Calculated properties

According to HSE06 on r2SCAN+rVV10 geometries, zinc blende GaN with Ca on 18.8% of the cation sites and compensating vacancies on 6.25% of the N sites (stress-free, one quasi-random Ga39Ca9N45 cell) (remark: not checked against measurements) has a ΔE relative to wurtzite of 88.6 meV per formula unit. At the PBEsol on HSE06 geometries level, F in an interstitial position adjacent to a vacancy in diamond-cubic germanium (Fd-3m) (at the measured lattice, charge 0, spin 1/2, about Cs symmetry, nucleus: Ge with 4 Ge at 2.45 Å, 6.15 Å from the atom with the most spin) (remark: sensitive to the k-mesh; the isotropic part lacks core polarization) shows an isotropic hyperfine coupling A_iso of the ⁷³Ge nucleus of -10.5 MHz and a uniaxial part (A∥ − A_iso)/2 of the Ge-73 hyperfine tensor of -1.18 MHz. According to r2SCAN, interstitial Ag in zinc-blende ZnS (F-43m) has a r_min(Ag–S), charge state q = -1 of 2.37 Å. At the r2SCAN level, Zr substituting for Co at the coincidence interface of Si-terminated CoSi2(111) with Ta-terminated WC-type TaN(0001) (substituting for Co 1.2 Å from the interface plane, one solute atom per 0.86 nm², matched at 7:12 surface cells, rotated by 10.9°, TaN strained by -2.2% and -2.2%) (remark: not checked against measurements; an idealized interface, with no sites tried inside the TaN; the solute relaxes over 1 Å off that site) shows a segregation energy from its most stable form, off the lattice sites beside an empty Co site, in bulk CoSi2 (negative if bound) of -2.03 eV.